When the Mg<sub>2</sub>TaN<sub>3</sub> (110) surface (C2/c, #15) (film thickness 14.9 Å) is calculated with HLE17, the CBM depth below vacuum is 3.07 eV.
We ran HSE06 on Ca<sub>Ga</sub><sup>×</sup> in Ca<sub>5</sub>InGa<sub>2</sub> (Fmmm, #69) (calculated in a cell of 32 atoms) and found that its N(E) within ~0.4 eV of E<sub>F</sub> is 0.552 states/eV per atom.